Relaxed structures from a DFT study of these cases:
- a Si vacancy with added 2 H near the interface of Si4O5N2 on Si(001)
- a Si vacancy near the interface of Si4O5N2 on Si(001)

They can include metastable forms and reference structures, such as a clean host or a free molecule. Learned potentials proposed many of the starting structures, and made any amorphous part.

A periodic cell (H8N22O54Si153), relaxed in r2SCAN:
237
Lattice="11.5491 0 0 0 11.5491 0 -0.5436 -0.5228 28.8671" pbc="T T T"
O 10.908 7.295 0.153
O 3.307 11.327 0.32
O 0.4 11.353 0.296
Si 10.305 11.418 0.492
Si 2.196 3.561 0.647
Si 9.297 3.847 0.576
O 5.151 6.025 0.59
Si 4.573 7.536 0.65
Si 4.949 11.25 0.623
Si 5.2 3.287 0.823
Si 9.465 7.45 0.995
Si 2.273 7.594 1.01
Si 1.85 11.355 1.116
Si 9.564 1.789 1.806
O 5.55 8.072 1.84
Si 5.472 5.239 2.035
Si 1.791 5.53 2.013
Si 9.554 9.582 1.954
Si 5.489 1.458 2.129
Si 1.841 1.831 2.228
Si 9.373 5.524 2.228
Si 5.534 9.664 2.285
Si 1.823 9.429 2.378
Si 7.586 1.725 3.258
Si 11.356 1.863 3.407
Si 7.387 5.613 3.415
Si 11.403 5.565 3.421
Si 7.618 9.657 3.384
Si 3.647 5.564 3.5
Si 11.341 9.461 3.51
Si 3.701 1.728 3.627
Si 3.693 9.574 3.742
Si 7.499 3.656 4.726
Si 7.499 7.617 4.701
Si 7.586 -0.061 4.813
Si 11.358 7.503 4.807
Si 11.367 11.454 4.781
Si 3.702 3.691 4.911
Si 11.381 3.709 4.852
Si 3.701 7.517 4.871
Si 3.649 -0.092 5.056
Si 9.409 7.538 6.129
Si 5.669 -0.112 6.227
Si 9.478 -0.1 6.188
Si 1.748 3.691 6.231
Si 5.65 3.682 6.21
Si 9.415 3.71 6.154
Si 1.738 7.541 6.183
Si 5.644 7.562 6.181
Si 1.672 -0.103 6.254
Si 9.421 5.637 7.535
Si 1.713 9.483 7.532
Si 5.626 9.486 7.55
Si 9.448 9.483 7.502
Si 1.729 1.794 7.613
Si 5.644 1.785 7.597
Si 9.453 1.805 7.56
Si 1.749 5.636 7.574
Si 5.657 5.634 7.551
Si 3.695 1.771 8.913
Si 11.357 1.796 8.946
Si 3.705 5.642 8.911
Si 11.356 5.643 8.919
Si 3.657 9.505 8.864
Si 7.548 9.491 8.909
Si 11.358 9.493 8.896
Si 7.554 1.785 8.959
Si 7.542 5.638 8.951
Si 3.669 7.606 10.248
Si 3.675 -0.152 10.267
Si 7.535 -0.153 10.308
Si -0.183 -0.144 10.291
Si -0.179 3.708 10.286
Si 3.703 3.691 10.261
Si 7.548 3.71 10.307
Si -0.169 7.597 10.268
Si 7.545 7.584 10.288
Si 1.763 -0.142 11.639
Si 5.582 -0.146 11.649
Si 1.77 3.656 11.607
Si 5.612 3.706 11.645
Si 1.754 7.573 11.645
Si 9.479 7.612 11.642
Si 5.59 7.669 11.609
Si 9.457 -0.148 11.678
Si 9.468 3.69 11.664
Si 1.765 5.576 12.925
Si 5.564 5.719 12.872
Si 9.541 5.662 12.928
Si 1.742 1.761 13.039
Si 5.573 1.764 13.015
Si 9.436 1.766 13.048
Si 1.803 9.51 13.027
Si 5.643 9.538 13.096
Si 9.449 9.499 13.078
Si 7.54 5.816 14.077
Si -0.114 5.473 14.34
Si 3.675 5.651 14.287
Si -0.194 1.682 14.414
Si 7.482 1.748 14.392
Si 3.67 1.808 14.415
Si -0.134 9.435 14.372
Si 3.715 9.519 14.455
Si 7.565 9.625 14.528
Si 7.318 3.89 15.297
Si 0.204 7.447 15.567
Si 7.562 7.567 15.649
Si 3.612 3.783 15.729
Si 3.441 7.528 15.713
Si -0.189 -0.247 15.805
Si 3.719 -0.089 15.809
Si -0.281 3.548 15.822
Si 7.621 -0.003 16.061
O 1.8 7.567 16.123
Si 9.067 3.878 16.745
Si 5.595 4.466 16.801
Si 9.668 7.125 16.8
Si 1.732 0.129 17.047
Si 5.647 6.841 16.965
H 1.701 1.625 17.051
Si 1.685 4.092 17.076
Si 5.569 -0.029 17.297
H 1.539 5.55 17.313
N 9.349 5.454 17.379
Si 9.68 -0.059 17.486
O 8.303 2.798 17.799
O 5.338 10.106 18.165
O 6.022 3.959 18.344
H 1.106 8.102 18.349
N 5.641 1.341 18.436
O 10.239 1.099 18.544
O 6.233 6.95 18.508
N 9.865 7.615 18.472
O 9.491 10.204 18.465
Si 6.89 2.608 18.61
O 2.046 3.487 18.555
Si 9.706 5.973 18.947
Si 1.825 -0.064 19.406
O 3.311 8.675 19.408
Si 9.399 8.917 19.448
O 11.104 5.339 19.463
Si 4.381 9.907 19.487
N 3.55 -0.12 19.608
Si 1.695 8.412 19.646
Si 4.54 1.291 19.811
Si 7.117 7.026 19.87
N 1.025 1.442 20.017
N 7.794 8.625 19.985
Si 10.845 1.309 20.057
O 7.394 2.303 20.11
Si 1.929 2.969 20.078
N 8.467 5.885 20.101
N 1.167 10.026 20.148
N 3.485 2.473 20.628
O 1.322 7.067 20.586
O 5.371 9.619 20.738
O 7.527 -0.345 20.761
Si 0.435 5.66 20.79
O 10.349 9.035 20.811
O 10.532 0.001 20.946
O 10.141 2.514 20.89
H 6.139 6.801 20.934
O 1.339 4.27 20.957
Si 6.975 9.702 21.021
Si 7.054 1.146 21.221
Si -0.147 10.222 21.238
N 5.379 1.108 21.357
Si 9.002 5.622 21.717
N 10.744 5.851 22.014
H 2.945 0.441 22.125
Si 3.898 1.554 22.103
O 8.607 4.138 22.23
Si 9.248 2.657 22.261
O 8.016 1.604 22.437
O 8.091 6.682 22.539
O 7.271 9.246 22.563
O 0.475 10.413 22.73
Si 7.213 7.801 23.299
O 5.628 7.403 23.364
O 10.176 2.433 23.557
O 3.955 2.025 23.663
H 1.255 4.725 23.734
Si 10.957 6.159 23.703
O 10.806 7.747 24.055
Si 0.992 10.908 24.209
H 7.061 4.39 24.32
N 0.856 5.46 24.304
O 3.22 8.091 24.337
O 2.508 -0.071 24.397
O 9.643 5.537 24.446
O 0.066 0.582 24.701
Si 4.698 7.505 24.686
Si 3.581 1.031 24.936
N 7.831 7.749 24.9
Si 10.47 1.683 24.955
N 0.873 9.486 25.145
N 7.103 4.954 25.158
Si 8.38 6.086 25.306
Si 10.899 8.753 25.332
O 4.913 0.261 25.433
O 4.59 6.023 25.376
O 9.785 9.919 25.413
Si 2.194 8.504 25.549
O 9.188 0.927 25.594
N 5.376 8.615 25.815
O 10.951 2.816 25.988
Si 1.347 5.55 25.96
Si 7.057 8.829 26.02
N 7.271 10.55 26.018
O 3.03 1.949 26.148
Si 5.729 5.143 26.162
O 1.808 7.077 26.217
Si 8.897 11.016 26.233
O 2.475 4.468 26.388
Si 5.936 -0.085 26.66
O 10.867 7.915 26.708
O 2.962 9.379 26.659
N 5.099 3.67 26.79
N 8.865 6.151 26.932
Si 3.403 3.291 27.015
N 0.006 5.264 27.009
Si 4.458 9.099 27.171
O 6.492 1.295 27.306
Si -0.399 3.63 27.359
O 6.29 6.031 27.412
Si 10.453 6.513 27.417
O 7.457 8.378 27.537
O 9.232 11.01 27.824
Si 6.084 2.754 27.925
Si 7.623 6.793 27.938
N 5.106 10.533 27.885
O 0.729 2.832 28.186
O 4.383 7.885 28.218
O 9.909 3.628 28.361
O 7.444 3.444 28.462
H 1.204 7.324 28.526
N 3.194 2.994 28.731

A periodic cell (H8N22O54Si153), relaxed in r2SCAN:
237
Lattice="11.5491 0 0 0 11.5491 0 -0.5436 -0.5228 28.8671" pbc="T T T"
O 10.922 7.306 0.142
O 0.401 11.33 0.288
O 3.313 11.307 0.318
Si 10.306 11.415 0.482
Si 2.207 3.553 0.615
Si 9.311 3.85 0.574
O 5.174 6.019 0.582
Si 4.585 7.526 0.643
Si 4.957 11.246 0.621
Si 5.216 3.288 0.805
Si 9.477 7.439 0.984
Si 2.282 7.574 1.001
Si 1.851 11.334 1.108
Si 9.566 1.782 1.8
O 5.559 8.062 1.834
Si 9.55 9.569 1.945
Si 5.481 5.229 2.031
Si 1.792 5.508 2
Si 5.491 1.457 2.116
Si 1.84 1.819 2.202
Si 9.37 5.517 2.229
Si 5.537 9.652 2.285
Si 1.821 9.405 2.369
Si 7.587 1.704 3.253
Si 11.359 1.839 3.397
Si 11.404 5.538 3.414
Si 7.388 5.593 3.422
Si 7.619 9.633 3.387
Si 3.646 5.537 3.489
Si 11.337 9.431 3.501
Si 3.696 1.707 3.61
Si 3.689 9.542 3.734
Si 7.497 3.627 4.729
Si 7.495 7.59 4.709
Si 7.582 -0.085 4.812
Si 11.378 3.68 4.847
Si 11.353 7.471 4.803
Si 11.363 11.424 4.771
Si 3.696 3.663 4.901
Si 3.695 7.484 4.866
Si 3.64 11.429 5.038
Si 9.406 7.494 6.135
Si 5.638 3.641 6.207
Si 1.743 3.654 6.226
Si 9.416 3.669 6.156
Si 1.732 7.5 6.179
Si 5.634 7.521 6.185
Si 1.666 11.405 6.243
Si 5.655 11.398 6.216
Si 9.477 11.412 6.187
Si 9.413 5.588 7.545
Si 1.705 9.441 7.524
Si 5.61 9.447 7.545
Si 9.443 9.44 7.502
Si 5.62 1.738 7.591
Si 1.719 1.75 7.603
Si 9.453 1.762 7.566
Si 1.739 5.593 7.574
Si 5.643 5.587 7.554
Si 3.67 1.718 8.917
Si 7.534 1.723 8.939
Si 3.69 5.591 8.918
Si 11.351 5.589 8.929
Si 7.534 9.434 8.899
Si 11.356 9.443 8.896
Si 3.641 9.456 8.865
Si 11.363 1.741 8.955
Si 7.525 5.57 8.959
Si 3.675 3.635 10.268
Si 7.514 3.624 10.308
Si -0.178 3.651 10.3
Si -0.179 7.547 10.272
Si 7.521 7.525 10.279
Si 3.649 7.556 10.253
Si -0.175 11.344 10.303
Si 3.648 11.341 10.274
Si 7.524 11.34 10.292
Si 9.446 3.585 11.641
Si 9.454 7.546 11.625
Si 5.569 7.599 11.611
Si 5.569 11.332 11.626
Si 1.763 3.613 11.651
Si 5.573 3.615 11.658
Si 1.739 7.52 11.661
Si 1.757 11.327 11.688
Si 9.448 11.334 11.66
Si 5.511 5.636 12.865
Si 9.495 5.561 12.862
Si 5.541 1.655 13.029
Si 1.743 5.547 12.974
Si 1.742 1.7 13.068
Si 9.444 1.673 13.059
Si 1.794 9.418 13.094
Si 9.428 9.441 13.057
Si 5.614 9.486 13.081
Si 7.511 5.744 14.028
Si -0.2 5.404 14.293
Si 3.661 5.608 14.339
Si 7.47 1.681 14.371
Si -0.186 9.371 14.39
Si -0.181 1.612 14.454
Si 3.652 1.664 14.47
Si 3.736 9.428 14.512
Si 7.537 9.615 14.501
Si 7.323 3.822 15.26
Si -0.186 7.341 15.555
Si 7.524 7.536 15.555
Si 3.675 3.691 15.715
Si 11.239 3.533 15.807
Si 3.857 7.45 15.827
Si 3.607 -0.238 15.946
Si -0.191 11.216 15.859
Si 7.586 -0.022 16.061
H 0.919 7.186 16.52
Si 9.044 3.856 16.734
Si 5.644 4.426 16.801
Si 9.437 7.106 16.769
H 2.732 7.357 16.779
Si 5.83 6.777 16.932
Si 1.748 3.252 16.982
H 1.79 1.747 17.063
Si 5.542 -0.028 17.33
Si 1.617 10.746 17.28
N 9.204 5.441 17.378
Si 9.653 -0.034 17.482
O 8.307 2.755 17.771
O 1.438 9.137 17.878
O 5.386 10.156 18.277
N 5.642 1.386 18.425
O 6.067 3.978 18.356
N 9.736 7.644 18.425
O 10.247 1.135 18.516
O 2 3.772 18.521
O 6.28 6.999 18.497
O 9.424 10.257 18.481
Si 6.911 2.612 18.605
Si 9.619 5.998 18.915
Si 1.822 0.083 19.45
O 11.025 5.36 19.393
Si 9.355 8.96 19.442
Si 1.726 8.724 19.467
O 3.366 8.767 19.55
N 3.554 -0.004 19.625
Si 4.405 10.014 19.587
Si 4.545 1.402 19.8
N 1.031 1.623 19.943
Si 7.098 7.087 19.897
Si 10.849 1.408 20.019
Si 1.942 3.162 20.031
N 7.767 8.687 20.043
O 7.423 2.338 20.103
N 8.434 5.936 20.118
O 1.181 7.274 20.114
N 1.201 10.185 20.263
N 3.488 2.616 20.59
Si 0.418 5.839 20.622
O 7.542 -0.267 20.837
O 10.348 9.128 20.769
O 10.563 0.118 20.944
O 10.136 2.604 20.858
O 1.387 4.503 20.882
H 6.091 6.86 20.933
O 5.376 9.757 20.858
Si 6.987 9.782 21.093
Si 7.054 1.231 21.249
Si -0.166 10.312 21.263
N 5.372 1.237 21.352
Si 9.043 5.715 21.706
N 10.796 6.009 21.939
H 2.886 0.609 22.088
Si 3.884 1.684 22.085
Si 9.281 2.729 22.255
O 8.698 4.232 22.253
O 8.007 1.728 22.456
O 8.12 6.762 22.53
O 7.306 9.322 22.627
O 0.372 10.483 22.79
Si 7.242 7.857 23.315
O 5.658 7.451 23.36
O 10.225 2.432 23.527
H 1.393 4.913 23.644
O 3.969 2.088 23.663
Si 11.004 6.241 23.653
O 10.835 7.819 24.031
Si 0.989 10.958 24.234
H 7.097 4.419 24.285
N 0.881 5.515 24.275
O 3.241 8.113 24.334
O 2.517 -0.028 24.354
O 9.692 5.607 24.4
Si 4.722 7.528 24.678
O 0.099 0.635 24.787
Si 3.593 1.063 24.915
N 7.858 7.774 24.91
Si 10.47 1.716 24.955
N 7.144 4.973 25.129
N 0.9 9.525 25.159
O 4.623 6.033 25.343
Si 8.42 6.111 25.281
Si 10.922 8.796 25.329
O 4.916 0.275 25.419
O 9.804 9.956 25.413
Si 2.216 8.531 25.547
O 9.176 0.951 25.564
N 5.396 8.622 25.822
Si 1.368 5.578 25.938
O 10.886 2.872 25.986
Si 7.077 8.842 26.032
N 7.279 10.563 26.018
O 3.042 1.969 26.135
Si 5.763 5.153 26.132
O 1.834 7.102 26.215
Si 8.902 11.045 26.223
O 2.499 4.495 26.36
Si 5.937 -0.076 26.649
O 10.883 7.939 26.694
O 2.987 9.401 26.657
N 5.122 3.686 26.768
N 8.894 6.159 26.912
Si 3.422 3.314 26.994
N 0.03 5.29 26.988
Si 4.476 9.103 27.174
O 6.496 1.304 27.289
Si -0.391 3.663 27.355
O 6.314 6.037 27.389
Si 10.475 6.535 27.403
O 7.48 8.384 27.545
O 9.24 -0.505 27.815
Si 6.104 2.766 27.905
Si 7.649 6.791 27.922
N 5.121 10.539 27.884
O 0.754 2.843 28.139
O 4.389 7.884 28.215
O 7.481 3.438 28.427
O 9.957 3.675 28.409
H 1.22 7.302 28.514
N 3.211 3.005 28.71

A periodic cell (H8N22O54Si153, charge +4), relaxed in r2SCAN:
237
Lattice="11.5491 0 0 0 11.5491 0 -0.5436 -0.5228 28.8671" pbc="T T T"
O 10.924 7.293 0.117
O 0.421 11.358 0.337
O 3.329 11.34 0.368
Si 9.309 3.846 0.536
Si 10.321 11.423 0.488
O 5.192 6.033 0.614
Si 4.975 11.277 0.616
Si 2.197 3.574 0.661
Si 4.615 7.547 0.654
Si 5.191 3.288 0.808
Si 9.488 7.448 0.963
Si 2.311 7.594 1.015
Si 1.867 11.365 1.141
Si 9.582 1.8 1.815
O 5.596 8.099 1.838
Si 5.506 5.238 2.047
Si 9.571 9.575 1.959
Si 1.823 5.541 2.056
Si 5.516 1.48 2.158
Si 9.418 5.522 2.209
Si 1.861 1.848 2.274
Si 5.571 9.675 2.313
Si 1.848 9.416 2.405
Si 7.618 1.729 3.278
Si 11.369 1.866 3.423
Si 7.436 5.598 3.413
Si 11.426 5.563 3.429
Si 7.653 9.664 3.411
Si 3.685 5.548 3.521
Si 11.355 9.472 3.516
Si 3.732 1.727 3.652
Si 3.716 9.574 3.762
Si 7.535 7.611 4.708
Si 7.617 -0.056 4.847
Si 7.535 3.66 4.752
Si 11.393 7.505 4.815
Si 11.393 11.454 4.807
Si 11.408 3.716 4.876
Si 3.742 7.506 4.889
Si 3.739 3.687 4.955
Si 3.691 11.447 5.094
Si 9.442 7.541 6.135
Si 9.508 -0.093 6.22
Si 5.696 3.674 6.249
Si 9.45 3.71 6.178
Si 1.77 7.539 6.189
Si 5.685 7.56 6.198
Si 1.699 -0.106 6.278
Si 5.707 -0.107 6.276
Si 1.776 3.688 6.255
Si 9.464 5.645 7.545
Si 1.757 9.47 7.548
Si 9.491 9.478 7.516
Si 1.759 1.792 7.64
Si 9.496 1.813 7.593
Si 1.781 5.638 7.589
Si 5.686 5.636 7.579
Si 5.668 9.474 7.583
Si 5.68 1.79 7.664
Si -0.159 5.653 8.937
Si 3.731 5.651 8.937
Si -0.151 9.486 8.91
Si 3.69 9.493 8.893
Si 7.599 9.471 8.933
Si -0.154 1.79 8.984
Si 3.707 1.792 8.965
Si 7.617 1.766 9.011
Si 7.59 5.647 8.965
Si -0.132 -0.162 10.315
Si 3.702 -0.156 10.281
Si -0.149 3.723 10.304
Si 3.675 3.729 10.32
Si 7.58 3.726 10.32
Si -0.121 7.599 10.292
Si 3.704 7.595 10.292
Si 7.61 7.573 10.327
Si 7.626 11.355 10.35
Si 5.633 -0.172 11.614
Si 5.632 3.696 11.637
Si 5.647 7.654 11.636
Si 1.798 -0.135 11.673
Si 1.735 3.748 11.712
Si 9.508 3.673 11.682
Si 1.781 7.599 11.699
Si 9.551 7.59 11.7
Si 9.555 11.308 11.756
Si 5.523 5.684 12.879
Si 5.613 1.732 12.962
Si 9.454 1.731 13.03
Si 1.749 1.79 13.041
Si 9.664 5.635 12.968
Si 1.687 5.687 13.084
Si 1.872 9.524 13.081
Si 5.723 9.548 13.079
Si 9.645 9.405 13.236
Si 7.578 5.747 14.031
Si 3.716 1.801 14.341
Si 3.66 5.701 14.343
Si -0.196 1.716 14.398
Si 7.497 1.682 14.357
Si 3.81 9.51 14.451
Si 7.642 9.646 14.511
Si 0.105 9.357 14.648
Si -0.159 5.717 14.822
Si 7.322 3.81 15.281
Si 7.373 7.593 15.575
Si 3.685 3.749 15.68
Si -0.19 -0.181 15.834
Si 3.773 -0.066 15.767
Si 3.596 7.567 15.797
Si 11.203 3.531 15.886
Si 9.269 6.298 15.911
Si 7.625 -0.014 16.088
Si 1.162 7.662 16.201
Si 8.984 3.662 16.825
Si 5.619 4.444 16.813
Si 1.775 0.127 16.984
H 1.829 1.74 16.956
Si 1.747 3.395 16.964
Si 5.628 6.809 16.98
Si 5.557 -0.012 17.315
N 9.072 5.332 17.362
Si 9.664 -0.043 17.519
H 9.335 7.976 17.618
O 8.203 2.609 17.831
O 0.985 8.113 17.845
O 5.306 10.116 18.146
H 10.847 7.889 18.232
O 6.026 3.959 18.351
N 5.568 1.333 18.473
O 2.046 3.633 18.531
O 6.198 7.007 18.501
N 9.849 7.724 18.478
O 9.452 10.224 18.519
O 10.214 1.111 18.566
Si 6.8 2.566 18.675
Si 9.571 5.963 18.837
O 3.233 8.691 19.203
Si 1.79 -0.019 19.342
O 11.006 5.41 19.308
Si 1.621 8.441 19.362
Si 4.314 9.903 19.438
N 3.489 -0.128 19.613
Si 9.304 9.043 19.609
Si 4.479 1.278 19.859
N 1.004 1.498 19.93
Si 7.033 7.049 19.9
N 1.055 10.021 19.917
N 8.417 5.958 20.05
N 7.716 8.657 20.014
Si 10.825 1.333 20.076
Si 1.909 3.027 20.055
O 7.292 2.336 20.18
O 1.196 7.128 20.285
N 3.447 2.509 20.621
Si 0.351 5.716 20.656
O 5.269 9.582 20.705
O 7.432 -0.325 20.781
O 1.263 4.341 20.85
O 10.101 2.521 20.895
H 6.039 6.797 20.935
O 10.327 9.058 20.874
O 10.579 0.011 20.964
Si 6.856 9.732 21.055
Si -0.093 10.224 21.206
Si 6.977 1.167 21.29
N 5.296 1.094 21.404
Si 8.975 5.675 21.684
N 10.721 5.914 21.923
H 2.812 0.545 22.13
Si 3.825 1.604 22.142
O 8.577 4.183 22.159
Si 9.205 2.696 22.273
O 7.975 1.635 22.466
O 8.055 6.756 22.455
O 7.175 9.279 22.576
O 0.66 10.372 22.621
Si 7.173 7.818 23.302
O 5.603 7.388 23.358
O 10.132 2.504 23.566
Si 10.951 6.192 23.646
O 3.922 2.063 23.692
H 1.183 4.688 23.71
O 10.806 7.776 23.998
Si 1.035 10.898 24.155
H 7.028 4.398 24.302
N 0.836 5.471 24.251
O 9.608 5.574 24.348
O 3.216 8.109 24.331
O 2.532 -0.069 24.406
O 0.04 0.564 24.509
Si 4.685 7.513 24.69
Si 10.497 1.678 24.913
N 7.824 7.762 24.879
Si 3.585 1.041 24.962
N 7.088 4.967 25.135
N 0.873 9.497 25.109
Si 8.371 6.093 25.272
Si 10.899 8.762 25.298
O 4.935 0.288 25.432
O 4.574 6.037 25.388
O 9.784 9.923 25.395
Si 2.186 8.507 25.54
O 9.233 0.933 25.596
N 5.376 8.632 25.808
Si 1.333 5.545 25.917
O -0.471 2.758 25.954
Si 7.06 8.843 26.014
N 7.285 10.565 26.023
O 3.027 1.932 26.187
Si 5.722 5.154 26.154
O 1.791 7.07 26.183
Si 8.917 11.024 26.227
O 2.456 4.457 26.355
Si 5.955 -0.066 26.657
O 10.873 7.902 26.66
O 2.947 9.367 26.671
N 5.09 3.681 26.788
N 8.867 6.149 26.895
Si 3.395 3.303 27.005
N -0.005 5.244 26.969
Si 4.455 9.11 27.164
O 6.515 1.31 27.314
Si -0.392 3.607 27.32
O 6.293 6.035 27.406
Si 10.456 6.505 27.376
O 7.469 8.38 27.525
O 9.266 11.009 27.822
Si 6.077 2.764 27.916
Si 7.633 6.793 27.911
N 5.104 10.551 27.881
O 0.695 2.85 28.241
O 9.848 3.562 28.238
O 4.403 7.907 28.229
O 7.4 3.473 28.52
H 1.224 7.311 28.535
N 3.183 3.018 28.739

A periodic cell (H8N22O54Si153, charge +4), relaxed in r2SCAN:
237
Lattice="11.5491 0 0 0 11.5491 0 -0.5436 -0.5228 28.8671" pbc="T T T"
O 10.908 7.284 0.126
O 0.405 11.36 0.348
O 3.311 11.339 0.372
Si 9.296 3.838 0.534
Si 10.306 11.42 0.508
O 5.168 6.036 0.617
Si 4.958 11.274 0.629
Si 2.189 3.571 0.673
Si 4.594 7.549 0.665
Si 5.179 3.287 0.816
Si 9.472 7.446 0.974
Si 2.292 7.601 1.032
Si 1.853 11.369 1.153
Si 9.566 1.801 1.827
O 5.577 8.1 1.846
Si 9.556 9.574 1.973
Si 5.487 5.239 2.05
Si 1.811 5.542 2.063
Si 5.5 1.481 2.166
Si 9.403 5.516 2.212
Si 1.848 1.85 2.288
Si 5.553 9.678 2.322
Si 1.834 9.424 2.423
Si 7.6 1.737 3.289
Si 11.353 1.877 3.433
Si 7.418 5.606 3.417
Si 11.41 5.57 3.435
Si 7.635 9.673 3.422
Si 3.672 5.56 3.532
Si 11.339 9.482 3.53
Si 3.719 1.736 3.666
Si 3.704 9.587 3.779
Si 7.519 7.618 4.715
Si 11.373 -0.083 4.819
Si 7.516 3.672 4.763
Si 11.375 7.512 4.823
Si 7.599 -0.045 4.86
Si 11.389 3.727 4.887
Si 3.726 7.516 4.902
Si 3.723 3.699 4.967
Si 3.675 -0.088 5.114
Si 9.424 7.558 6.145
Si 9.488 -0.074 6.236
Si 9.432 3.729 6.19
Si 1.751 7.556 6.197
Si 5.67 7.578 6.209
Si 1.677 -0.084 6.289
Si 5.692 -0.084 6.297
Si 1.757 3.706 6.265
Si 5.678 3.694 6.262
Si 9.471 9.495 7.529
Si 9.478 1.835 7.608
Si 1.76 5.656 7.599
Si 5.674 5.657 7.592
Si 9.447 5.665 7.558
Si 1.729 9.489 7.555
Si 5.653 9.492 7.597
Si 1.733 1.813 7.654
Si 5.668 1.817 7.686
Si 3.712 5.675 8.94
Si 3.663 9.516 8.893
Si 11.374 9.507 8.928
Si 3.682 1.816 8.972
Si 7.607 1.811 9.04
Si 11.372 1.827 9.007
Si 7.574 5.675 8.984
Si 11.371 5.679 8.952
Si 7.583 9.496 8.952
Si -0.155 -0.135 10.326
Si 3.684 -0.136 10.283
Si -0.174 3.761 10.334
Si 3.659 3.754 10.32
Si -0.149 7.62 10.314
Si 3.673 7.623 10.289
Si 7.592 7.598 10.349
Si 7.61 -0.16 10.361
Si 7.585 3.771 10.363
Si 5.613 -0.147 11.619
Si 5.606 3.73 11.637
Si 5.607 7.677 11.63
Si 1.78 -0.108 11.676
Si 1.724 3.794 11.722
Si 1.758 7.61 11.713
Si 9.529 7.618 11.737
Si 9.534 -0.192 11.772
Si 9.511 3.77 11.756
Si 5.503 5.715 12.874
Si 1.74 1.827 13.029
Si 5.597 1.763 12.957
Si 9.439 1.788 13.039
Si 1.63 5.716 13.13
Si 9.602 5.725 13.103
Si 1.858 9.545 13.079
Si 5.715 9.566 13.075
Si 9.608 9.449 13.243
Si 7.488 5.803 14.063
Si 3.699 1.837 14.337
Si 3.637 5.711 14.339
Si 7.476 1.725 14.356
Si -0.196 1.795 14.387
Si 3.804 9.529 14.44
Si 7.611 9.64 14.539
Si 0.079 9.401 14.635
Si -0.184 5.853 14.933
Si 7.267 3.851 15.256
Si 7.391 7.574 15.603
Si 3.765 -0.043 15.746
Si 3.648 3.771 15.702
Si -0.188 -0.121 15.792
Si 3.602 7.586 15.792
Si 11.188 3.611 15.888
Si 7.629 0.008 16.047
Si 1.166 7.676 16.129
Si 9.403 6.812 16.52
Si 8.948 3.734 16.762
Si 5.594 4.429 16.82
Si 1.769 0.139 16.963
H 1.809 1.751 16.986
Si 1.711 3.41 16.988
Si 5.651 6.789 16.977
Si 5.575 0.019 17.254
N 9.071 5.326 17.414
Si 9.668 -0.046 17.457
O 8.214 2.643 17.784
O 1.032 8.048 17.828
O 5.339 10.119 18.096
H 10.879 7.712 18.178
N 9.872 7.541 18.313
N 5.582 1.333 18.448
O 6.016 3.95 18.363
H 3.655 8.062 18.374
O 9.53 10.144 18.362
O 10.19 1.075 18.558
Si 6.83 2.57 18.644
O 2.014 3.622 18.564
O 6.11 6.958 18.552
Si 9.598 5.872 18.903
O 3.295 8.629 19.107
Si 1.81 -0.049 19.317
O 11.019 5.281 19.377
Si 1.532 8.37 19.352
Si 9.35 8.905 19.37
Si 4.428 9.978 19.424
N 3.516 -0.148 19.597
Si 4.506 1.288 19.833
N 1.008 1.439 19.934
Si 7.051 7.019 19.886
N 7.766 8.618 19.904
N 1.15 9.954 19.926
Si 10.821 1.268 20.057
O 7.333 2.303 20.142
Si 1.904 2.981 20.072
N 8.421 5.922 20.089
O 1.223 7.054 20.282
N 3.449 2.466 20.618
O 7.467 -0.352 20.717
Si 0.355 5.634 20.707
O 10.392 8.945 20.658
O 5.338 9.543 20.664
O 10.577 -0.09 20.892
O 10.128 2.445 20.915
O 1.286 4.279 20.917
H 6.093 6.84 20.97
Si 6.958 9.685 20.986
Si 7.011 1.133 21.245
Si -0.101 10.129 21.151
N 5.327 1.072 21.366
Si 8.973 5.635 21.718
N 10.724 5.88 21.954
H 2.873 0.456 22.102
Si 3.852 1.545 22.127
O 8.589 4.131 22.159
Si 9.217 2.647 22.278
O 7.99 1.579 22.444
O 8.049 6.698 22.499
O 7.252 9.23 22.508
O 0.613 10.294 22.59
Si 7.181 7.803 23.301
O 5.597 7.426 23.353
O 10.123 2.483 23.585
O 3.924 2.014 23.671
H 1.161 4.661 23.742
Si 10.942 6.171 23.675
O 10.779 7.757 24.006
Si 1.008 10.856 24.123
H 7.029 4.371 24.319
N 0.834 5.462 24.268
O 3.205 8.1 24.331
O 2.501 -0.089 24.375
O 9.601 5.547 24.372
O 0.011 0.521 24.469
Si 4.679 7.514 24.692
Si 10.498 1.648 24.924
N 7.812 7.755 24.886
Si 3.562 1.009 24.953
N 7.076 4.956 25.142
N 0.857 9.47 25.098
Si 8.358 6.08 25.285
Si 10.882 8.743 25.309
O 4.905 0.252 25.433
O 4.572 6.03 25.372
O 9.77 9.904 25.416
Si 2.175 8.493 25.544
O 9.233 0.915 25.616
N 5.361 8.626 25.817
Si 1.326 5.534 25.937
O -0.449 2.722 25.959
Si 7.045 8.835 26.023
N 7.27 10.557 26.028
O 3.011 1.922 26.165
Si 5.708 5.146 26.157
O 1.79 7.059 26.197
Si 8.903 11.009 26.247
O 2.447 4.443 26.362
Si 5.934 -0.078 26.663
O 10.87 7.879 26.666
O 2.932 9.367 26.666
N 5.075 3.671 26.788
N 8.852 6.141 26.906
Si 3.383 3.283 27.006
N -0.018 5.226 26.978
Si 4.436 9.107 27.173
O 6.491 1.305 27.305
Si -0.4 3.583 27.324
O 6.276 6.031 27.405
Si 10.443 6.487 27.389
O 7.456 8.373 27.531
O 9.245 10.995 27.84
Si 6.061 2.757 27.92
Si 7.617 6.786 27.922
N 5.087 10.545 27.889
O 9.826 3.534 28.22
O 4.379 7.902 28.233
O 0.68 2.837 28.259
O 7.386 3.467 28.519
H 1.203 7.321 28.553
N 3.171 3.002 28.737
